Calculated properties

PET-MAD-S 1.6 (machine-learned potential) predicts that Ru substituting for Cu (site 2 of 2) in Cu3AsSe4 in I-42m (1 in 12) has an energy of substitution of 0.92 eV.

DFT (PBEsol) gives substitutional Ni on the Fe site in scandium cobalt iron germanide (ScCoFeGe2) in I-4m2 (1-in-5 replacement) an energy of substitution of -0.50 eV.